DFT results

## AlN (aluminum nitride), (10-10)-oriented slab, about 8 Å thick, with In for the outermost Al
PBEsol results
ionization potential (IP): 4.81 eV

## ordered HgSe0.2Te0.8(010) (space group Cm), 9.1 Å film
PBE+D3(BJ) results
ionization potential (IP): 4.69 eV

## BiSbSe3(100) (space group Pnma), 17.4 Å film
PBE results
ionization potential (IP): 5.32 eV

## MoO3 (molybdenum oxide), P_{O} defect (site 1 of 3) in a sheet, 4.17% P
PBEsol results
remark: doubtful
ionization potential (IP): 7.53 eV

## CdSb (cadmium antimonide) (space group Pbca), (010) surface, 12.4 Å film
PBEsol results
ionization potential (IP): 4.41 eV

## Pb6SSe2Te3(010) (space group C2/m), 19.9 Å film
PBE results
ionization potential (IP): 4.59 eV

## zinc-blende Si0.5Ge0.5(110), 21.8 Å film, hydrogen-capped
LDA results
ionization potential (IP): 4.54 eV

## BiScSb2Te6, v_{Te}^0 defect (site 2 of 6) in a sheet, 20-atom cell
PBEsol results
remark: doubtful
ionization potential (IP): 4.93 eV